First-principles data

amorphous SiO2 with 4.1 OH per nm², reaction O-H* + SiMe2Cl2 → O-SiMe2Cl* + HCl (first ligand exchange), 1.45 nm² cell
functional: HSE06-D3(BJ)//r2SCAN+rVV10
remark: one patch of a glass that a learned potential made
vacuum-aligned lowest empty level of the slab after reaction and purge of any gaseous product: -1.37 eV